Calculated properties

Q: What does r2SCAN+D4 give for Ta2PtSe6 [P-31m] (remark: the magnetic order is undecided)?
A: The largest site-resolved magnetic moment is 0.48 Bohr magnetons, the spontaneous magnetization is 0.00 T, the unsigned degree of spin polarisation at E_F is 0.00 % and the FM stabilisation energy against the most favourable competing order is 0.0 meV per magnetic atom.

Q: What does r2SCAN meta-GGA give for Ag8Mg3PdGa4F28 [P1] (remark: the magnetic order is undecided)?
A: The largest site-resolved magnetic moment is 1.43 Bohr magnetons, the spontaneous magnetization is 0.04 T and the FM stabilisation energy against the most favourable competing order is 0.0 meV per magnetic atom.

Q: What does r2SCAN meta-GGA give for HfMn6Ga2Sn4 [P6/mmm]?
A: The largest site-resolved magnetic moment is 3.61 Bohr magnetons, the spontaneous magnetization is 1.03 T, the unsigned degree of spin polarisation at E_F is 42 % and the FM stabilisation energy against the most favourable competing order is 20 meV per magnetic atom.

Q: What does r2SCAN+rVV10 give for Ca2GdRuO6 [C2/m]?
A: The largest site-resolved magnetic moment is 6.81 Bohr magnetons, the spontaneous magnetization is 0.00 T and the FM stabilisation energy against the most favourable competing order is -33 meV per magnetic atom.

Task: estimate the HSE06 hybrid DFT result for Mg4PtAl3Cr4S16 [P2/m].
Answer: largest site-resolved magnetic moment 2.83 Bohr magnetons, spontaneous magnetization 0.00 T and FM stabilisation energy against the most favourable competing order -15 meV per magnetic atom

Q: What does r2SCAN meta-GGA give for Co2Ga3 [P-3m1] (remark: the magnetic order is undecided)?
A: The largest site-resolved magnetic moment is 0.72 Bohr magnetons, the spontaneous magnetization is 0.23 T, the unsigned degree of spin polarisation at E_F is 44 % and the FM stabilisation energy against the most favourable competing order is 1 meV per magnetic atom.

Q: What does r2SCAN+U give for La16Ni7MnIr8O48 [P-1] (remark: the magnetic order is undecided)?
A: The largest site-resolved magnetic moment is 3.81 Bohr magnetons, the spontaneous magnetization is 0.08 T and the FM stabilisation energy against the most favourable competing order is -17 meV per magnetic atom.

Task: estimate the r2SCAN meta-GGA result for Lu17Al6TaO36 [P1] (remark: the magnetic order is undecided).
Answer: largest site-resolved magnetic moment 0.74 Bohr magnetons, spontaneous magnetization 0.03 T and FM stabilisation energy against the most favourable competing order -0.4 meV per magnetic atom

Q: What does r2SCAN meta-GGA give for Mn4As3 [C2/m] (remark: the magnetic order is undecided)?
A: The largest site-resolved magnetic moment is 4.00 Bohr magnetons, the spontaneous magnetization is 0.41 T, the unsigned degree of spin polarisation at E_F is 26 % and the FM stabilisation energy against the most favourable competing order is -79 meV per magnetic atom.

Q: What does r2SCAN meta-GGA give for MnFe4Ga [P3m1]?
A: The largest site-resolved magnetic moment is 3.10 Bohr magnetons, the spontaneous magnetization is 2.05 T, the unsigned degree of spin polarisation at E_F is 34 % and the FM stabilisation energy against the most favourable competing order is 30.7 meV per magnetic atom.

Q: What does r2SCAN meta-GGA give for YbV4O8 [P21/c]?
A: The largest site-resolved magnetic moment is 1.36 Bohr magnetons, the spontaneous magnetization is 0.50 T and the FM stabilisation energy against the most favourable competing order is -14 meV per magnetic atom.

Task: estimate the HSE06 hybrid DFT result for BaCe2EuO6 [Pmc21] (remark: the magnetic order is undecided).
Answer: largest site-resolved magnetic moment 6.76 Bohr magnetons, spontaneous magnetization 0.50 T and FM stabilisation energy against the most favourable competing order 0.0 meV per magnetic atom

Q: What does r2SCAN+rVV10 give for YMn2O5 [Pbam]?
A: The largest site-resolved magnetic moment is 3.13 Bohr magnetons, the spontaneous magnetization is 0.00 T and the FM stabilisation energy against the most favourable competing order is -33 meV per magnetic atom.
Experimentally, YMn2O5 (phase not stated) has an ordered moment of 3.25 μB (for Mn, 4.2 K, Mn3+ site, helical order, neutron diffraction).

Task: estimate the r2SCAN+U result for YZn15V16O48 [P1] (remark: the magnetic order is undecided).
Answer: largest site-resolved magnetic moment 1.38 Bohr magnetons, spontaneous magnetization 0.23 T and FM stabilisation energy against the most favourable competing order 0.0 meV per magnetic atom

Task: estimate the r2SCAN+rVV10 result for Gd3Pt5 [P-62m] (remark: the magnetic order is undecided).
Answer: largest site-resolved magnetic moment 7.03 Bohr magnetons, spontaneous magnetization 0.00 T, unsigned degree of spin polarisation at E_F 0.00 % and FM stabilisation energy against the most favourable competing order -2 meV per magnetic atom

Task: estimate the r2SCAN meta-GGA result for LaMoO3 [Pnma].
Answer: largest site-resolved magnetic moment 1.46 Bohr magnetons, spontaneous magnetization 0.00 T and FM stabilisation energy against the most favourable competing order -213 meV per magnetic atom